We ran ωB97X-D3(BJ) on the gas-phase insertion Ta(CH3)3Cl2 + SiHCl → Ta(SiHClCH3)(CH3)2Cl2 and found that its r(Ta···C) in the product (cleaved bond) is 3.98 angstrom, its Mayer bond order (MBO) of the cleaved Ta–C bond in the product is 0.00, its length of the newly formed Ta–Si bond in the product is 2.58 angstrom, its MBO(Ta–Si) for the new bond in the product is 0.91, its length of the newly formed Si–C bond in the product is 1.86 angstrom and its MBO(Si–C) for the new bond in the product is 1.15.